ordered Sc0.5In0.25Ga0.25N (#38) by TASK -> calculated energy gap 2.5 eV
Pd2PtAg (P4/mmm) by HSE06 -> calculated energy gap 0.0 eV
CaLaZnNbO6 (#1) by PBEsol -> calculated energy gap 3.2 eV
Cs2KOI (#123) by HSE06 -> calculated energy gap 1.6 eV
KRhF6 (R-3) by HISS -> calculated energy gap 3.0 eV
HfZn7 (#225) by HSE06 -> calculated energy gap 0.0 eV
MgZn2Hg3Se4Te2 (#8) by sX-LDA -> calculated energy gap 0.9 eV
Ta5Pt (#65) by HSE12s -> calculated energy gap 0.0 eV
CaAg2La (#225) by OFR2 -> calculated energy gap 0.0 eV
Co8N (#225), +4.5% shear strain between [001] and [110] by LDA -> calculated energy gap 0.0 eV
CdIn2SiAs2P2 (#42) by r2SCAN+rVV10 -> calculated energy gap 1.2 eV
PtTeBr2 (#11) by HSE06 -> calculated energy gap 1.7 eV
ordered LiCuSe0.5Te0.5 (#187) by HSE06 -> calculated energy gap 0.9 eV
Cu3Al2 (#139), on the lattice of Pd3Al2 by HSE06 -> calculated energy gap 0.0 eV; vs measured: unstrained Cu3Al2 (δ): band gap 0 eV (metallic, no gap)
RbLiS (#216) by HSE06 -> calculated energy gap 3.3 eV
LiAgIn2Se4 (#82) by HSE06 -> calculated energy gap 1.8 eV